Compound, Space group, Theory, "E_mix (ref. Cd3Hg2Se5 and Cd3Hg2S5, both Imm2) [meV atom⁻¹]"
Cd3Hg2Se3S2, Cm, HSE06, 6.990